r²SCAN gives the gold iron oxide AuFeO₂ (R3̄m, no. 166) a computed electronic band gap of 0.0 eV.

r²SCAN predicts that Mg₆S₅Te (Cm, no. 8) has a ΔH_f of -1.5 eV atom⁻¹.

HSE06 predicts that Ru2NiAl3 (P-3m1) (+3% biaxial strain in the (0001) plane) has a mean density of states in a window of roughly ±0.2 eV centred on E_F of 0.188 states/eV per atom, a strain-induced change in total energy of 29.77 meV atom⁻¹ and an average of the two in-plane principal stresses (tension taken as positive) of 12.03 GPa.

HSEsol gives Nb₂Au₃ intermetallic (Immm, no. 71) a mean atomic volume of 17 Å3/atom.

rVV10 gives LuIn₂Al intermetallic (P4/mmm, no. 123) (remark: doubtful) a mean Fermi velocity ⟨v_F⟩ of 7.148 10⁵ m/s.

PBEsol gives HgCdZn₂S₃Se (Amm2, no. 38) (under biaxial strain of +2.25% in the (100) plane, other dimensions fixed) (remark: without LO-TO splitting) a highest Γ-point phonon frequency of 279 cm^-1.

r²SCAN gives the lithium scandium telluride LiScTe₂ (P3̄m1, no. 164) a computed minimum vertical band gap of 1.536 eV.

HSE03 predicts that CdHg2Zn2Se5 (I-4m2) has a computed minimum vertical band gap of 0.783 eV.

PBEsol predicts that MoNi₅ intermetallic (Cmmm, no. 65) (P = 4 GPa) has a minimum optical phonon frequency ω_min at the Γ point (imaginary modes negative) of 177.1 cm^-1.

PBEsol predicts that the scandium titanium indium carbide ScTi₂InC (P4/mmm, no. 123) has a mean atomic volume of 16 Å3/atom.

PBEsol predicts that the tungsten vanadium carbide WVC (P3̄m1, no. 164) has a C33 of 495.2 GPa, a C44 of 130.1 GPa, a Drude plasma energy ħω_p averaged over directions of 5.194 eV, an in-plane Drude plasma frequency of 4.934 eV, a ħω_p,c of 5.679 eV and a direction-averaged ρλ of 9.715 10⁻¹⁶ Ω m².

PBEsol predicts that the cadmium antimonide CdSb₂ (P4₃2₁2, no. 96) has a minimum optical phonon frequency ω_min at the Γ point (imaginary modes negative) of 20.75 cm^-1.

PBEsol predicts that Al₂SbBi (I4̄2d, no. 122) has a ΔH_f of 0.0 eV atom⁻¹.

PET-OMat-S (machine-learned potential) predicts that the beryllium cadmium zinc telluride BeCd₃ZnTe₅ (R3m, no. 160) has a minimum optical phonon frequency ω_min at the Γ point (imaginary modes negative) of 23.64 cm^-1, a lattice thermal conductivity at room temperature, averaged over x, y and z of 3.001 W/m-K, an in-plane (⊥ c) lattice thermal conductivity at room temperature of 3.129 W/m-K and a direction-averaged lattice contribution to the thermal conductivity at room temperature with every element isotopically pure of 3.052 W/m-K.

PBEsol gives AuLuOSe (Cmme, no. 67) a G_Hill of 40.13 GPa, an E_VRH of 105.7 GPa, a polycrystalline Poisson's ratio ν (Hill average) of 0.318, a longitudinal wave velocity of the polycrystalline aggregate of 3.700 km/s and a S-wave velocity of the polycrystalline material of 1.913 km/s.

SOGGA11 gives wurtzite BP (P6₃mc, no. 186) (-2.4% uniaxial deformation along [0001]) a computed electronic band gap of 0.6 eV. In the lab, unstrained BP (adamantine, F-43m) shows a band gap of 2.0 eV (300 K).

r²SCAN gives ScZrIr₂ intermetallic (Cmmm, no. 65) a mean density of states in a window of roughly ±0.2 eV centred on E_F of 0.471 states/eV per atom, a mean Fermi velocity ⟨v_F⟩ of 5.662 10⁵ m/s, a Drude plasma energy ħω_p averaged over directions of 5.450 eV and a direction-averaged ρλ of 11.58 10⁻¹⁶ Ω m².

HISS+SOC predicts that Zr2Al (I4/mcm) has a mean atomic volume of 21 Å3/atom.

PBEsol predicts that Na₅H₃F₂ (C2/m, no. 12) has a mean atomic volume of 13 Å3/atom.

HSE06 predicts that TiNb₂Al₉ intermetallic (Fmmm, no. 69) has a mean atomic volume of 16 Å3/atom.

HSE12s gives MgZrZn intermetallic (P4/nmm, no. 129) a computed electronic band gap of 0.0 eV.

HSE06 gives In4GaP4Sb (Imm2) (at 4.5 GPa) a mean atomic volume of 25 Å3/atom.

SCAN+rVV10 predicts that the cesium scandium chloride Cs₂ScCl₅ (P4/mmm, no. 123) has a mean atomic volume of 34 Å3/atom.

LDA gives TaTiMoS6 (P3m1) a mean density of states in a window of roughly ±0.2 eV centred on E_F of 0.413 states/eV per atom.